Computed values

Cu₁₂W₂Zn (space group No. 12)
functional: r²SCAN
volume per atom: 12.4 Å³ per atom